Computed values

r²SCAN predicts that triclinic C3H6N10Te3 [P1] (at 2 GPa) has a mean density of states in a window of roughly ±0.4 eV centred on EF of 0.131 states/eV per atom.

LDA predicts that tetragonal NbWMn2 [P4/mmm] (ordering with P4/mmm symmetry, 33% of pairs unlike) has a mean density of states in a window of roughly ±0.4 eV centred on EF of 1.360 states/eV per atom.

r²SCAN predicts that Zr10MnW [P-1] has a mean density of states in a window of roughly ±0.4 eV centred on EF of 1.177 states/eV per atom.

r²SCAN gives Y2BiTe [P4/mmm] a mean density of states in a window of roughly ±0.4 eV centred on EF of 0.393 states/eV per atom and a relative energy E_rel (reference: R-3m ordering) of -4.201 meV per atom.

MVS predicts that hexagonal Sc3YN2 [P63/mmc] (at 2 GPa) has a mean density of states in a window of roughly ±0.4 eV centred on EF of 0.689 states/eV per atom.

MS-B86bl predicts that monoclinic Ir2Co8NiRh [C2] has a mean density of states in a window of roughly ±0.4 eV centred on EF of 1.029 states/eV per atom, a spin polarization near EF of -40.42 % and a largest local magnetic moment (spin contribution) of 1.934 Bohr magnetons.

LDA predicts that trigonal Zr4S2Se5Te [P3m1] has a mean density of states in a window of roughly ±0.4 eV centred on EF of 0.215 states/eV per atom.

r2SCAN+rVV10 gives monoclinic HfTaTeSSe2 [Pm] (biaxially strained by +1.2% in the (001) plane) a mean density of states in a window of roughly ±0.4 eV centred on EF of 0.449 states/eV per atom, a strain energy per atom of 3.303 meV per atom and an average in-plane stress (tensile positive) of 1.740 GPa.

rev-vdW-DF2 gives monoclinic NbSn2PtSe8 [P2/m] a mean density of states in a window of roughly ±0.4 eV centred on EF of 0.406 states/eV per atom.

GGA-PBEsol predicts that tetragonal HfWO4 [P4/nmm] (biaxially strained by -1% in the (001) plane) has a mean density of states in a window of roughly ±0.4 eV centred on EF of 0.712 states/eV per atom, a strain energy per atom of 4.599 meV per atom and an average in-plane stress (tensile positive) of -6.373 GPa.

GGA-PBEsol gives Ti2NbWCo4Al4 [Cm] a mean density of states in a window of roughly ±0.4 eV centred on EF of 0.692 states/eV per atom.

GGA-PBEsol predicts that Al7P2As3Bi2 [R3m] (+1.6% biaxial strain in the (0001) plane, other dimensions held) has a mean density of states in a window of roughly ±0.4 eV centred on EF of 0.086 states/eV per atom, a strain energy per atom of 5.509 meV per atom and an average in-plane stress (tensile positive) of 2.224 GPa.

r2SCAN+rVV10 gives orthorhombic TaW3Se8 [Imm2] (uniaxial ε_[100] = +1.5%, ε⊥ = 0) a mean density of states in a window of roughly ±0.4 eV centred on EF of 0.250 states/eV per atom.

GGA-PBEsol gives tetragonal NiPtCo6 [P4/nmm] a mean density of states in a window of roughly ±0.4 eV centred on EF of 1.127 states/eV per atom, a spin polarization near EF of -59.43 % and a largest local magnetic moment (spin contribution) of 1.693 Bohr magnetons.

r²SCAN gives V2TiMoS8 [Pmm2] a mean density of states in a window of roughly ±0.4 eV centred on EF of 0.375 states/eV per atom, a spin polarization near EF of 21.64 % and a largest local magnetic moment (spin contribution) of 0.886 Bohr magnetons.

SOGGA predicts that monoclinic CaCuAuSn2 [P2/c] has a mean density of states in a window of roughly ±0.4 eV centred on EF of 0.389 states/eV per atom.

LDA gives Mn2N [Pbcn] (no spin) a mean density of states in a window of roughly ±0.4 eV centred on EF of 1.294 states/eV per atom.

HSE06 gives CrCo2 [Pnma] a mean density of states in a window of roughly ±0.4 eV centred on EF of 0.502 states/eV per atom.

BEEF-vdW predicts that trigonal Ta2VSnSe8 [P3m1] (under uniaxial strain of -1% in the [11-20] direction) has a mean density of states in a window of roughly ±0.4 eV centred on EF of 0.482 states/eV per atom, a spin polarization near EF of 32.85 % and a largest local magnetic moment (spin contribution) of 1.303 Bohr magnetons.

HISS predicts that orthorhombic MgPt2 [Pnma] has a mean density of states in a window of roughly ±0.4 eV centred on EF of 0.302 states/eV per atom.

r2SCAN+SOC predicts that monoclinic Nb8Co4SnSb3 [Cm] (biaxially strained by -3.6% in the (100) plane) has a mean density of states in a window of roughly ±0.4 eV centred on EF of 0.816 states/eV per atom.

GGA-PBEsol gives monoclinic ordered Ti0.75Zr0.25Ru [C2/m] (in the unit cell of Hf3ZrRu4) a mean density of states in a window of roughly ±0.4 eV centred on EF of 0.391 states/eV per atom.

GGA-PBEsol gives YMn2SnSi [I4mm] a mean density of states in a window of roughly ±0.4 eV centred on EF of 0.569 states/eV per atom and a largest local magnetic moment (spin contribution) of 2.178 Bohr magnetons.

LDA gives monoclinic Cu8Al3 [C2/m] a mean density of states in a window of roughly ±0.4 eV centred on EF of 0.269 states/eV per atom.